Relaxed structures from a DFT study of the reaction Si-OH + H2S → Si-SH + H2O of one molecule with one Si-OH bond in amorphous SiO2 with one OH group to six Si (modelled as Si36O75H6)

They can include metastable forms, forms that only their symmetry keeps from distorting, and reference structures, such as a clean host or a free molecule. Many lattices were held, and may come from another functional. Learned potentials proposed many of the starting structures, and made any amorphous part.

A cell of the film with the gas or its products, at a minimum along the reaction's path (8 H, 75 O, 1 S and 36 Si atoms), relaxed in r2SCAN+rVV10:
120
Lattice="11.7475 0.0264 -0.0917 0.0264 11.8436 -0.0586 -0.0916 -0.0584 12.0127" pbc="T T T"
Si 2.755 6.338 0.08
Si 5.459 10.315 0.154
O 9.043 10.681 0.222
Si 9.906 7.396 0.339
O 1.915 7.692 0.374
O 1.911 5.036 0.476
O 0.489 9.869 0.497
Si 9.444 0.358 0.609
O 9.555 5.851 0.576
O 11.061 0.367 0.806
O 4.175 6.529 0.84
Si 9.945 4.303 0.856
O 5.826 11.656 0.981
Si 2.69 1.496 1.108
O 4.827 9.156 1.075
O 1.921 0.085 1.236
Si 0.519 11.214 1.385
O 1.701 2.667 1.574
O 11.377 4.258 1.593
Si 1.239 4.203 1.676
O 10.282 8.139 1.718
O 8.809 3.583 1.767
Si 4.663 7.729 1.81
O 8.855 0.918 2.016
O 4.008 1.485 2.038
Si 5.506 0.913 2.197
O 6.578 2.118 2.15
Si 8.153 2.296 2.521
O 6.107 7.359 2.457
O 7.332 9.734 2.764
O 3.5 7.885 2.933
O 1.781 4.915 3.014
O 0.372 10.868 2.962
H 6.856 10.519 3.082
Si 10.078 7.847 3.286
Si 7.077 8.272 3.394
O 5.645 0.092 3.607
O 10.88 6.498 3.641
O 8.514 7.574 3.6
O 8.336 2.476 4.13
O 10.691 9.08 4.12
Si 3.178 8.709 4.275
Si 0.28 9.961 4.295
O 4.028 10.066 4.253
O 1.6 8.996 4.427
O 2.127 2.897 4.617
Si 1.88 4.501 4.566
O 6.948 4.581 4.608
Si 4.678 11.45 4.742
O 4.837 2.636 4.796
H 5.264 3.504 4.843
O 6.35 8.373 4.832
O 9.636 4.595 4.944
O 3.394 0.586 5.04
Si 10.832 5.662 5.022
Si 8.263 3.765 5.121
H 6.655 5.356 5.118
Si 3.389 2.178 5.331
O 0.511 4.929 5.294
O 3.166 5.158 5.288
H 3.249 6.12 5.42
O 3.815 7.801 5.504
O 0.122 10.887 5.619
Si 5.387 7.842 5.997
H 11.568 1.848 6.099
O 5.566 11.244 6.075
O 10.572 6.73 6.214
O 5.909 6.358 6.419
O 8.098 3.441 6.713
O 3.134 2.37 6.926
S 11.403 2.817 7.019
O 5.518 8.851 7.228
Si -0.016 10.604 7.216
Si 6.069 10.373 7.341
O 5.046 4.054 7.375
O 7.675 10.317 7.382
O 1.026 9.422 7.544
O 10.245 10.16 7.523
Si 9.979 6.776 7.713
Si 5.704 5.467 7.78
O 8.833 7.937 7.821
Si 3.687 3.433 7.981
O 0.354 0.053 8.142
O 9.488 5.28 8.068
Si 8.888 9.546 8.12
Si 8.331 4.158 8.158
O 2.671 4.672 8.306
O 2.215 7.245 8.273
O 7.055 5.1 8.541
Si 0.105 1.542 8.725
O 4.691 6.319 8.694
O 11.188 7.133 8.726
Si 1.89 8.762 8.716
O 5.483 10.97 8.721
O 3.319 9.497 8.847
Si 3.103 6.098 8.95
O 3.123 0.21 9.337
O 8.549 3.047 9.31
H -0.041 5.317 9.256
O 3.955 2.698 9.398
H 1 4.209 9.465
Si 4.068 10.762 9.484
O 1.4 2.063 9.552
O 10.663 1.535 9.717
O 0.103 4.471 9.711
H 11.007 7.299 9.674
O 8.777 9.808 9.716
Si 2.886 1.645 10.009
O 1.149 8.907 10.149
Si 9.492 2.36 10.444
O 2.912 6.135 10.526
O 4.242 10.597 11.07
Si 8.236 9.588 11.224
O 6.645 9.753 11.329
O 8.798 1.237 11.407
O 11.108 7.601 11.38
O 9.982 3.511 11.45
O 3.067 1.659 11.597
Si 0.702 8.51 11.64
O 8.557 8.061 11.662

A cell of the film after the reaction, with the volatile product taken out (6 H, 74 O, 1 S and 36 Si atoms), relaxed in r2SCAN+rVV10:
117
Lattice="11.7475 0.0264 -0.0917 0.0264 11.8436 -0.0586 -0.0916 -0.0584 12.0127" pbc="T T T"
Si 2.737 6.323 0.066
Si 5.455 10.322 0.117
O 9.037 10.698 0.22
Si 9.898 7.396 0.356
O 1.897 7.668 0.396
O 1.912 5.001 0.461
O 0.485 9.861 0.513
Si 9.45 0.365 0.62
O 9.539 5.844 0.552
O 11.069 0.374 0.785
Si 9.95 4.299 0.808
O 4.167 6.519 0.808
O 4.832 9.143 1.018
O 5.822 11.649 0.967
Si 2.675 1.491 1.124
O 1.923 0.071 1.259
Si 0.511 11.212 1.391
O 1.679 2.648 1.613
O 11.372 4.261 1.562
O 8.817 3.547 1.694
Si 1.234 4.19 1.673
O 10.28 8.109 1.747
Si 4.657 7.728 1.773
O 8.867 0.908 2.034
O 4.012 1.485 2.03
O 6.583 2.109 2.13
Si 5.508 0.906 2.183
O 6.091 7.355 2.442
Si 8.156 2.295 2.506
O 7.33 9.715 2.768
O 3.486 7.909 2.884
O 1.772 4.913 3.005
O 0.325 10.884 2.964
H 6.861 10.506 3.081
Si 10.068 7.835 3.318
Si 7.063 8.253 3.394
O 5.652 0.089 3.593
O 8.501 7.552 3.611
O 10.895 6.509 3.698
O 8.328 2.509 4.109
O 10.664 9.088 4.138
Si 3.156 8.719 4.233
O 4.019 10.07 4.237
Si 0.254 9.972 4.296
O 1.581 9.011 4.386
O 2.167 2.882 4.606
Si 1.894 4.484 4.552
O 6.939 4.593 4.64
Si 4.7 11.437 4.736
O 4.878 2.64 4.823
O 6.326 8.349 4.83
H 5.304 3.511 4.855
O 9.632 4.604 4.945
O 3.434 0.587 5.068
Si 8.263 3.776 5.128
Si 10.854 5.636 5.057
H 6.637 5.36 5.159
Si 3.43 2.18 5.343
O 0.513 4.851 5.29
O 3.177 5.157 5.258
H 3.246 6.121 5.389
O 3.774 7.792 5.455
O 0.123 10.891 5.625
Si 5.333 7.833 5.977
O 5.612 11.208 6.047
H 0.594 2.281 6.306
O 10.632 6.662 6.285
O 5.834 6.351 6.417
O 8.121 3.453 6.726
O 3.12 2.387 6.93
S 11.281 2.681 6.95
Si 11.707 10.621 7.124
O 5.433 8.839 7.214
Si 6.053 10.333 7.336
O 5.043 4.044 7.411
O 7.649 10.192 7.405
O 0.957 9.38 7.543
O 10.208 10.186 7.505
Si 5.675 5.477 7.793
Si 10.08 6.704 7.8
O 8.93 7.874 7.89
Si 3.643 3.477 7.982
Si 8.906 9.489 8.138
O 0.38 0 8.194
Si 8.314 4.176 8.175
O 2.628 4.723 8.22
O 9.546 5.217 8.171
O 2.265 7.301 8.243
O 7.067 5.165 8.503
Si 0.075 1.506 8.698
O 4.675 6.297 8.746
Si 1.868 8.785 8.714
O 5.466 10.984 8.69
O 11.298 7.061 8.783
O 3.256 9.596 8.812
Si 3.066 6.107 8.932
O 3.139 0.299 9.328
O 8.454 3.053 9.337
O 3.864 2.796 9.432
Si 4.047 10.825 9.459
O 10.575 1.559 9.623
O 1.32 2.081 9.562
H 11.124 7.133 9.74
O 8.806 9.796 9.727
Si 2.822 1.708 10.02
O 1.165 8.901 10.17
Si 9.449 2.372 10.427
O 2.824 6.13 10.503
O 4.236 10.629 11.042
Si 8.239 9.594 11.226
O 6.648 9.774 11.293
O 8.802 1.276 11.439
O 10.041 3.549 11.367
O 11.105 7.591 11.406
O 3.006 1.685 11.608
O 8.547 8.075 11.697
Si 0.7 8.503 11.653

A cell of the film after the reaction, with the volatile product taken out (6 H, 74 O, 1 S and 36 Si atoms), relaxed in r2SCAN+rVV10:
117
Lattice="11.7475 0.0264 -0.0917 0.0264 11.8436 -0.0586 -0.0916 -0.0584 12.0127" pbc="T T T"
Si 2.72 6.342 0.057
Si 5.458 10.333 0.114
O 9.029 10.69 0.22
Si 9.897 7.387 0.327
O 1.89 7.697 0.376
O 1.886 5.034 0.47
O 9.54 5.835 0.523
O 0.459 9.88 0.472
Si 9.426 0.362 0.622
O 11.045 0.385 0.791
Si 9.942 4.289 0.794
O 4.155 6.537 0.788
O 4.824 9.157 1.011
O 5.835 11.655 0.967
Si 2.673 1.495 1.116
O 1.901 0.085 1.233
Si 0.495 11.219 1.37
O 1.69 2.667 1.594
O 11.359 4.249 1.557
O 8.805 3.545 1.68
Si 1.221 4.201 1.675
O 10.291 8.098 1.716
Si 4.648 7.739 1.76
O 8.837 0.901 2.034
O 3.999 1.468 2.035
O 6.564 2.123 2.126
Si 5.502 0.908 2.182
O 6.08 7.362 2.428
Si 8.139 2.297 2.496
O 7.323 9.718 2.77
O 3.476 7.915 2.873
O 0.328 10.869 2.941
O 1.738 4.923 3.015
H 6.849 10.507 3.081
Si 10.067 7.828 3.286
Si 7.059 8.25 3.382
O 5.649 0.09 3.591
O 8.498 7.547 3.573
O 10.889 6.499 3.67
O 8.317 2.51 4.098
O 10.665 9.075 4.109
Si 3.157 8.717 4.229
O 4.031 10.061 4.239
Si 0.251 9.964 4.276
O 1.583 9.013 4.385
O 2.155 2.886 4.587
Si 1.881 4.483 4.558
O 6.951 4.612 4.634
Si 4.694 11.44 4.732
O 4.853 2.626 4.82
O 6.338 8.329 4.827
H 5.253 3.508 4.858
O 9.645 4.585 4.932
Si 10.841 5.644 5.037
O 3.416 0.575 5.058
Si 8.264 3.776 5.116
H 6.646 5.368 5.166
Si 3.397 2.169 5.336
O 0.517 4.894 5.316
O 3.173 5.151 5.256
H 3.245 6.115 5.385
O 3.779 7.783 5.443
O 0.097 10.881 5.603
Si 5.336 7.83 5.974
O 5.612 11.221 6.041
O 10.581 6.676 6.255
O 5.836 6.354 6.434
O 8.127 3.435 6.709
O 3.121 2.378 6.926
S 11.466 2.745 6.969
Si 11.695 10.613 7.102
O 5.426 8.85 7.201
Si 6.05 10.342 7.328
O 5.042 4.042 7.405
O 7.647 10.195 7.401
O 0.997 9.416 7.527
O 10.211 10.123 7.483
H 0.296 3.796 7.621
Si 5.685 5.465 7.8
Si 10.053 6.705 7.78
O 8.892 7.858 7.905
Si 3.645 3.468 7.97
Si 8.895 9.476 8.135
O 0.291 0.026 8.15
Si 8.333 4.15 8.159
O 2.622 4.717 8.214
O 9.554 5.208 8.155
O 2.277 7.301 8.226
O 7.08 5.136 8.495
Si 0.07 1.515 8.729
O 11.295 7.063 8.736
Si 1.883 8.789 8.699
O 5.463 10.998 8.681
O 4.68 6.273 8.764
O 3.278 9.58 8.83
Si 3.067 6.104 8.927
O 3.117 0.29 9.319
O 8.468 3.028 9.322
O 3.86 2.789 9.422
Si 4.05 10.831 9.457
O 1.311 2.072 9.609
O 10.576 1.502 9.667
H 11.133 7.141 9.695
O 8.807 9.801 9.722
Si 2.826 1.701 10.023
O 1.15 8.902 10.139
Si 9.443 2.347 10.428
O 2.794 6.129 10.493
O 4.244 10.659 11.042
Si 8.235 9.591 11.218
O 6.643 9.772 11.286
O 8.768 1.271 11.445
O 10.038 3.531 11.359
O 11.101 7.59 11.372
O 3.036 1.682 11.607
Si 0.685 8.515 11.626
O 8.542 8.069 11.681

A cell of the film after the gas was taken out (6 H, 75 O and 36 Si atoms), relaxed in r2SCAN+rVV10:
117
Lattice="11.7475 0.0264 -0.0917 0.0264 11.8436 -0.0586 -0.0916 -0.0584 12.0127" pbc="T T T"
Si 2.75 6.483 0.173
Si 5.548 10.466 0.216
O 9.089 10.763 0.383
Si 9.943 7.434 0.461
O 1.921 7.837 0.505
O 9.555 5.883 0.585
O 0.452 9.996 0.557
O 1.955 5.176 0.657
Si 9.458 0.449 0.753
O 4.214 6.688 0.844
O 11.074 0.502 0.933
Si 9.975 4.35 0.895
O 4.902 9.293 1.109
O 5.956 11.762 1.091
Si 2.685 1.583 1.219
O 1.916 0.176 1.401
Si 0.507 11.306 1.493
O 11.396 4.349 1.647
O 1.743 2.78 1.719
O 8.85 3.628 1.818
Si 1.254 4.306 1.811
Si 4.723 7.864 1.839
O 10.402 8.053 1.872
O 4.045 1.55 2.086
O 8.849 0.993 2.153
Si 5.547 1.008 2.29
O 6.588 2.243 2.262
O 6.153 7.462 2.498
Si 8.166 2.39 2.631
O 7.445 9.776 2.926
O 3.557 8.024 2.959
O 0.318 10.893 3.041
O 1.695 4.993 3.199
H 6.952 10.564 3.202
Si 10.142 7.797 3.439
Si 7.137 8.298 3.494
O 5.669 0.189 3.697
O 8.559 7.552 3.684
O 10.947 6.467 3.868
O 8.332 2.575 4.239
O 10.733 9.053 4.249
Si 3.224 8.793 4.33
Si 0.286 9.989 4.375
O 4.106 10.13 4.388
O 1.648 9.081 4.479
O 2.203 2.892 4.672
Si 1.855 4.474 4.71
O 6.9 4.625 4.811
O 6.395 8.354 4.928
Si 4.77 11.515 4.866
O 4.894 2.675 5.01
H 5.317 3.548 5.021
O 9.581 4.662 5.145
Si 10.857 5.614 5.237
O 3.481 0.619 5.261
Si 8.228 3.809 5.292
H 6.612 5.399 5.328
O 3.093 5.196 5.448
Si 3.43 2.218 5.488
O 0.45 4.69 5.504
H 3.199 6.163 5.513
O 3.825 7.83 5.533
O 0.113 10.93 5.671
Si 5.376 7.898 6.078
O 5.75 11.295 6.131
O 10.714 6.672 6.444
O 5.856 6.427 6.569
O 8.098 3.458 6.882
O 3.04 2.503 7.046
H 0.188 3.35 7.046
O 5.464 8.944 7.285
Si -0.002 10.779 7.279
Si 6.122 10.42 7.442
O 4.998 4.138 7.526
O 11.346 2.939 7.584
O 7.712 10.244 7.585
O 1.103 9.684 7.697
O 10.296 10.273 7.656
Si 5.656 5.55 7.936
Si 10.129 6.732 7.95
O 0.298 0.349 8.019
O 9.033 7.951 8.033
Si 3.599 3.576 8.1
Si 8.296 4.219 8.314
O 9.514 5.272 8.285
O 2.267 7.438 8.314
Si 9 9.564 8.289
O 2.586 4.825 8.355
O 7.041 5.203 8.641
Si 0.031 1.772 8.728
Si 1.929 8.927 8.835
O 5.487 11.109 8.758
O 4.648 6.376 8.879
O 11.364 7.014 8.933
Si 3.029 6.227 9.036
O 3.366 9.621 9.05
O 3.096 0.351 9.409
O 3.846 2.86 9.528
O 8.416 3.121 9.498
O 1.307 2.202 9.628
Si 4.098 10.942 9.577
O 10.55 1.625 9.666
H 11.19 7.151 9.883
O 8.923 9.852 9.885
Si 2.787 1.774 10.096
O 1.147 9.006 10.249
Si 9.45 2.412 10.527
O 2.746 6.265 10.602
O 4.343 10.855 11.162
Si 8.309 9.67 11.367
O 6.719 9.882 11.378
O 8.808 1.312 11.54
O 10.078 3.559 11.482
O 11.131 7.671 11.496
O 2.957 1.744 11.684
Si 0.699 8.621 11.739
O 8.582 8.157 11.876

A cell of the film with the gas or its products, at a minimum along the reaction's path (8 H, 75 O, 1 S and 36 Si atoms), relaxed in r2SCAN+rVV10:
120
Lattice="12.1212 -0.1404 -0.359 -0.1419 11.7578 -0.3131 -0.3611 -0.3112 11.8695" pbc="T T T"
O 7.963 0.917 -0.171
O 0.314 11.728 -0.213
O 9.297 9.527 -0.136
Si 1.967 0.521 0.253
Si 7.649 4.273 0.263
O 10.522 1.313 0.359
O 7.977 5.803 0.634
O 8.849 3.273 0.665
Si 9.014 1.666 0.802
O 1.801 2.043 0.761
Si 2.261 3.579 0.824
O 6.318 3.711 0.969
O 2.579 11.305 1.002
O 3.513 7.565 1.231
O 3.758 3.53 1.407
Si 9.781 9.196 1.369
O 11.396 9.204 1.406
O 1.325 4.518 1.754
O 9.388 7.693 1.816
Si 8.07 6.77 1.931
Si 5.142 4.076 1.993
O 6.848 7.85 1.966
O 5.061 5.672 2.147
O 8.828 1.156 2.319
O 0.478 7.003 2.321
O 9.152 10.3 2.36
Si 2.141 10.887 2.518
Si 4.006 6.816 2.571
O 1.665 9.348 2.691
Si 0.261 8.546 2.764
Si 1.237 5.683 2.873
O 5.807 10.125 2.861
O 1.07 0.124 3.211
O 8.105 5.765 3.196
Si 6.176 8.598 3.228
O 2.736 6.149 3.324
Si 9.302 0.009 3.371
O 5.482 3.395 3.398
O 3.385 11.05 3.514
O 4.777 7.829 3.571
Si 4.952 11.088 3.846
O 10.805 0.29 3.902
O 5.661 0.832 3.905
O 11.724 8.438 3.884
O 0.373 2.494 4.141
H 7.998 6.028 4.117
O 0.447 5.12 4.158
Si 0.218 0.899 4.327
O 3.361 2.198 4.327
Si 4.984 2.236 4.378
H 7.492 0.552 4.512
O 7.195 8.573 4.475
O 8.297 0.022 4.636
H 2.898 1.788 5.07
Si 0.254 3.811 5.073
O 10.89 3.635 5.378
Si 11.219 8.612 5.399
O 5.074 10.633 5.398
O 9.622 8.923 5.471
H 2.813 7.182 5.601
O 0.864 0.542 5.776
Si 8.081 8.557 5.813
H 5.938 10.556 5.833
O 5.532 2.502 5.866
O 1.377 3.852 6.245
O 11.55 7.255 6.216
H 3.897 8.674 6.233
O 4.64 4.886 6.355
O 7.989 7.037 6.364
O -0.085 9.963 6.427
H 4.359 5.704 6.798
S 3.069 7.767 6.786
Si 0.413 11.438 6.797
Si 10.417 3.953 6.893
O 8.97 4.668 6.939
O 7.403 9.585 6.893
Si 4.841 3.424 6.995
O 3.413 2.716 7.407
O 11.555 4.952 7.51
O 11.499 0.249 7.61
Si 8.514 6.103 7.582
Si 1.974 3.423 7.684
Si 11.39 6.551 7.665
O 1.776 11.459 7.673
O 10.409 2.626 7.806
O 9.87 6.782 8.188
O 5.849 3.39 8.253
Si 11.587 1.675 8.37
O 0.928 2.445 8.43
Si 7.24 9.715 8.513
O 2.318 4.65 8.703
O 7.346 5.995 8.667
O 3.563 10.12 8.994
O 7.115 11.285 8.955
O 0.347 7.229 9.081
O 5.893 8.981 9.056
Si 2.126 10.828 9.114
O 8.531 8.987 9.161
H 7.343 5.304 9.351
O 0.936 9.776 9.411
Si 5.685 3.138 9.825
O 11.393 1.454 9.953
Si 4.721 9.602 9.999
O 9.901 10.962 9.973
O 5.724 1.556 10.145
Si 0.394 8.45 10.141
Si 2.91 4.635 10.213
O 4.3 3.805 10.309
O 10.994 8.552 10.262
Si 9.62 9.398 10.278
O 6.964 3.887 10.53
Si 6.53 0.221 10.564
O 2.32 0.139 10.661
O 3.169 6.147 10.687
O 5.347 10.865 10.816
Si 10.949 0.316 11.01
O 4.076 8.554 11.029
O 1.864 3.909 11.208
O 1.437 8.059 11.316
Si 2.954 7.505 11.527

A cell of the film with the gas or its products, at a minimum along the reaction's path (8 H, 75 O, 1 S and 36 Si atoms), relaxed in r2SCAN+rVV10:
120
Lattice="12.1212 -0.1404 -0.359 -0.1419 11.7578 -0.3131 -0.3611 -0.3112 11.8695" pbc="T T T"
Si 3.158 7.903 -0.296
O 7.778 0.99 -0.085
O 9.272 9.963 -0.114
O 0.302 0.064 0.109
Si 1.815 0.6 0.29
O 10.359 1.401 0.295
Si 7.484 4.307 0.367
Si 8.881 1.715 0.842
O 1.641 2.113 0.824
O 8.696 3.323 0.758
Si 2.083 3.655 0.839
O 7.786 5.821 0.775
O 2.424 11.364 1.022
O 6.159 3.722 1.083
O 3.385 7.687 1.276
Si 9.698 9.384 1.33
O 3.577 3.626 1.437
O 11.309 9.362 1.446
O 9.276 7.845 1.459
O 1.149 4.627 1.733
Si 4.949 4.17 2.032
Si 8.07 6.904 1.955
O 6.793 7.91 2.079
O 4.93 5.767 2.151
O 0.344 7.118 2.337
O 8.766 1.185 2.354
O 9.039 10.331 2.461
Si 3.875 6.913 2.603
Si 2.024 10.968 2.556
Si 0.126 8.653 2.808
O 1.541 9.437 2.779
Si 1.092 5.785 2.869
O 5.707 10.189 2.891
O 0.968 0.228 3.242
O 2.603 6.205 3.311
O 8.485 6.251 3.349
Si 6.071 8.664 3.302
Si 9.201 0.057 3.434
O 5.212 3.546 3.497
O 3.287 11.137 3.521
O 4.657 7.903 3.606
H 8.249 5.351 3.709
O 5.495 0.957 3.812
Si 4.862 11.192 3.836
O 11.553 8.513 3.913
O 10.707 0.34 3.963
O 0.296 5.212 4.145
O 0.221 2.587 4.167
H 6.865 3.944 4.315
Si 0.107 0.989 4.359
O 3.165 2.239 4.417
Si 4.781 2.283 4.402
O 7.83 3.984 4.428
O 7.011 8.698 4.599
O 8.181 0.088 4.689
H 7.514 0.788 4.669
H 2.726 1.724 5.11
Si 0.128 3.919 5.08
O 10.778 3.751 5.421
H 7.983 4.195 5.365
Si 11.071 8.711 5.433
O 4.998 10.871 5.412
O 9.479 9.012 5.542
O 0.782 0.648 5.801
H 5.856 10.7 5.83
O 5.389 2.535 5.88
Si 7.937 8.664 5.897
O 1.273 3.986 6.231
O 11.429 7.378 6.281
S 4.649 5.478 6.386
O -0.21 10.073 6.429
O 7.815 7.194 6.557
Si 0.289 11.545 6.815
Si 10.325 4.075 6.935
O 8.869 4.8 6.966
O 7.295 9.746 6.955
Si 4.767 3.467 7.05
O 3.298 2.846 7.419
H 5.362 5.925 7.44
O 11.366 0.372 7.602
O 11.457 5.066 7.554
Si 1.853 3.559 7.675
Si 8.411 6.218 7.684
Si 11.289 6.664 7.723
O 10.284 2.749 7.846
O 1.779 -0.197 8.026
O 5.772 3.357 8.308
O 9.776 6.868 8.282
Si 11.48 1.792 8.369
O 0.808 2.554 8.383
Si 7.097 9.833 8.565
O 2.156 4.757 8.731
O 7.263 6.002 8.781
O 3.418 10.212 9.03
O 6.952 11.393 9.035
O 0.245 7.342 9.137
O 5.754 9.07 9.082
O 8.379 9.099 9.236
Si 1.991 10.934 9.155
H 7.293 5.309 9.463
O 0.798 9.886 9.451
O 9.848 11.115 9.809
Si 5.538 3.189 9.894
O 11.343 1.594 9.96
Si 4.571 9.671 10.024
Si 2.748 4.713 10.236
Si 0.258 8.568 10.194
O 5.519 1.619 10.257
O 4.164 3.921 10.302
O 10.85 8.674 10.29
Si 9.522 9.594 10.261
O 6.805 3.928 10.629
O 2.184 0.244 10.703
Si 6.351 0.29 10.652
O 2.968 6.21 10.766
O 5.184 10.913 10.882
Si 10.836 0.436 10.967
O 3.933 8.596 11.026
O 1.718 3.926 11.201
O 1.291 8.179 11.378

A cell of the film after the reaction, with the volatile product taken out (6 H, 74 O, 1 S and 36 Si atoms), relaxed in r2SCAN+rVV10:
117
Lattice="12.1212 -0.1404 -0.359 -0.1419 11.7578 -0.3131 -0.3611 -0.3112 11.8695" pbc="T T T"
Si 3.196 7.9 -0.308
O 7.839 1.004 -0.114
O 9.193 9.654 -0.109
O 0.335 0.077 0.134
Si 1.849 0.615 0.291
Si 7.512 4.361 0.314
O 10.402 1.431 0.366
O 8.71 3.366 0.728
O 7.812 5.889 0.705
Si 8.899 1.758 0.843
O 1.697 2.131 0.818
Si 2.126 3.675 0.873
O 6.173 3.792 1.004
O 2.457 11.386 1.029
O 3.404 7.65 1.265
Si 9.673 9.293 1.389
O 11.288 9.306 1.44
O 3.614 3.661 1.485
O 1.165 4.61 1.776
O 9.282 7.779 1.79
Si 5.013 4.186 2.037
Si 7.959 6.884 1.983
O 6.734 7.954 2.03
O 4.983 5.782 2.208
O 8.736 1.241 2.358
O 0.37 7.107 2.361
O 9.034 10.378 2.397
Si 3.891 6.912 2.613
Si 2.024 10.989 2.553
O 1.55 9.45 2.744
Si 0.145 8.648 2.806
Si 1.114 5.775 2.902
O 5.677 10.228 2.903
O 0.951 0.23 3.23
O 2.628 6.202 3.329
Si 6.047 8.704 3.287
Si 9.19 0.086 3.409
O 8.146 6.039 3.351
O 5.391 3.528 3.451
O 3.262 11.184 3.547
O 4.646 7.933 3.611
H 7.419 5.647 3.848
O 10.692 0.362 3.945
O 5.536 0.951 3.894
O 11.593 8.539 3.919
Si 4.832 11.207 3.879
O 0.246 2.583 4.181
O 0.318 5.212 4.181
O 3.253 2.354 4.349
Si 0.1 0.985 4.36
Si 4.876 2.344 4.401
H 7.382 0.645 4.548
O 7.04 8.7 4.548
O 8.181 0.109 4.67
H 2.775 1.899 5.057
Si 0.127 3.909 5.101
O 10.765 3.733 5.41
Si 11.085 8.704 5.434
O 4.962 10.82 5.44
O 9.492 9.019 5.512
O 0.758 0.617 5.801
O 5.42 2.586 5.897
Si 7.949 8.666 5.865
H 5.818 10.67 5.869
O 1.258 3.955 6.264
O 11.42 7.35 6.253
S 4.558 5.519 6.41
O 7.836 7.182 6.491
O -0.201 10.044 6.469
Si 0.29 11.526 6.828
Si 10.297 4.058 6.924
O 7.289 9.729 6.93
Si 4.756 3.506 7.047
O 8.855 4.784 6.975
O 3.3 2.844 7.414
H 5.409 5.948 7.369
O 11.442 5.047 7.542
O 11.367 0.345 7.621
Si 8.408 6.211 7.644
Si 1.848 3.532 7.706
Si 11.281 6.646 7.704
O 10.287 2.728 7.835
O 1.789 -0.204 8.027
O 5.769 3.415 8.297
O 9.769 6.87 8.256
Si 11.468 1.769 8.382
O 0.811 2.524 8.426
Si 7.121 9.826 8.547
O 7.237 6.053 8.731
O 2.153 4.732 8.758
O 3.443 10.218 9.035
O 6.991 11.389 9.011
O 0.248 7.335 9.104
O 5.778 9.077 9.088
O 8.413 9.09 9.191
Si 2.01 10.93 9.155
H 7.254 5.357 9.411
O 0.823 9.877 9.46
Si 5.566 3.211 9.877
O 11.292 1.551 9.968
Si 4.601 9.688 10.031
O 9.793 11.066 9.987
O 5.586 1.638 10.226
Si 2.78 4.719 10.247
Si 0.28 8.546 10.178
O 4.179 3.9 10.316
O 10.878 8.649 10.29
Si 9.509 9.505 10.301
Si 6.403 0.303 10.626
O 6.841 3.97 10.579
O 2.203 0.245 10.698
O 3.045 6.228 10.727
O 5.226 10.939 10.869
Si 10.835 0.422 11.029
O 3.958 8.63 11.052
O 1.752 3.983 11.252
O 1.318 8.146 11.355

A cell of the film with the gas or its products, at a minimum along the reaction's path (8 H, 75 O, 1 S and 36 Si atoms), relaxed in r2SCAN+rVV10:
120
Lattice="11.6697 0.0801 -0.1627 0.0801 11.7104 -0.3259 -0.1618 -0.3244 12.2447" pbc="T T T"
O 9.505 11.649 -0.338
O 7.929 6.912 -0.2
O 1.893 2.802 -0.066
Si 1.889 4.386 0.208
O 1.682 8.479 0.21
Si 1.644 1.252 0.277
O 0.077 0.983 0.371
Si 5.297 2.526 0.515
O 9.543 2.495 0.609
O 6.889 2.611 0.723
O 4.81 0.991 0.781
Si 10.267 1.043 0.828
Si 8.237 7.054 1.379
O 4.544 3.466 1.58
O 2.342 0.822 1.677
O 9.65 6.293 1.689
O 2.164 4.67 1.773
Si 1.287 8.556 1.79
O 4.189 10.597 1.877
Si 3.888 0.462 2.023
O 8.435 8.563 1.984
O 0.329 9.843 2
O 0.509 7.171 2.139
O 6.977 6.377 2.17
O 10.327 0.731 2.407
Si 3.61 4.446 2.464
O 4.363 5.851 2.57
O 5.224 8.316 2.601
Si 10.862 6.689 2.715
O 2.609 8.678 2.727
H 0.406 10.406 2.783
Si 5.611 6.784 2.944
Si 4.055 9.376 2.93
O 4.285 1.212 3.378
O 11.239 5.37 3.546
Si 8.98 8.775 3.515
O 10.308 7.86 3.699
Si 10.752 1.223 3.88
O 11.135 2.79 3.86
O 3.353 3.709 3.87
O 9.282 10.294 3.922
O 0.42 0.302 4.498
Si 3.816 2.287 4.479
Si 10.763 4.205 4.537
O 5.824 6.612 4.543
O 7.865 8.239 4.54
O 4.241 9.918 4.453
O 9.166 4.258 4.871
O 7.083 -0.053 4.971
O 9.567 0.991 4.958
Si 8.715 11.405 4.97
O 2.583 1.678 5.307
O 5.123 2.524 5.368
Si 6.977 7.285 5.458
H 6.389 0.096 5.626
Si 1.465 0.598 5.717
O 2.254 10.914 5.819
O 11.554 4.385 5.946
Si 3.789 10.387 5.934
O 7.841 6.129 6.148
Si 8.365 4.617 6.246
O 7.146 3.619 6.538
O 8.925 10.968 6.525
O 6.352 8.213 6.6
Si 5.59 3.27 6.708
O 4.627 -0.074 6.81
O 0.657 1.256 6.932
O 4.672 4.594 6.897
O 3.971 9.181 7
O 9.415 4.528 7.473
Si 11.029 4.563 7.469
Si 5.184 8.342 7.693
O 11.169 10.364 7.781
Si 9.822 11.264 7.838
O 5.391 2.21 7.916
O 2.425 5.742 7.871
O 1.096 8.127 7.908
Si 4.008 5.457 8.091
O 11.537 5.93 8.133
Si 4.771 0.76 8.225
O 10.137 1.132 8.159
O 4.679 6.909 8.19
Si -0.045 1.669 8.317
O -0.09 3.262 8.531
Si 1.258 6.637 8.541
S 9.119 7.791 8.543
Si 0.689 9.49 8.693
O 1.989 10.454 8.745
H 8.096 8.63 8.773
O 3.339 0.906 8.968
O 5.861 9.069 8.958
O 5.76 -0.037 9.206
H 7.873 6.234 9.168
O 9.046 10.992 9.22
O 4.23 4.558 9.4
O 0.793 1.092 9.558
O 7.184 5.653 9.573
Si 2.121 0.188 9.746
H 9.582 7.9 9.806
Si 5.795 10.387 9.879
O 1.492 6.833 10.14
O 0.289 9.139 10.233
O 4.434 10.239 10.715
O 7.95 1.38 10.824
O 7.088 10.561 10.832
Si 8.308 -0.213 10.929
Si 4.372 4.289 10.966
Si 7.167 5.363 11.149
Si 0.645 7.826 11.132
H 11.488 4.314 11.159
O 4.702 2.709 11.271
O 2.229 0.084 11.357
O 10.871 7.285 11.386
H 4.254 10.89 11.406
O 8.036 4.011 11.475
O 2.97 4.707 11.646
O 5.612 5.13 11.583
H 10.915 6.429 11.844
Si 8.028 2.496 12.013
O 0.282 4.68 12.043
